{"compound": "Pb₅SnSe₆", "space_group": "C2/m", "method": "DFT-LDA", "atomic volume [Å³/atom]": 27.3}
{"compound": "Ba6SSe3Te2", "space_group": "C2/m", "system": "-0.8% biaxial strain in the (100) plane", "method": "PET-OMat-S+D3(BJ) (machine-learned potential)", "atomic volume [Å³/atom]": 37.2}
{"compound": "Cu₃TeSe₃Br", "space_group": "R3m", "method": "PET-OMat-S (machine-learned potential)", "atomic volume [Å³/atom]": 24.0}
{"compound": "ScTiCoIn", "space_group": "P4mm", "method": "GGA-PBEsol", "atomic volume [Å³/atom]": 16.9}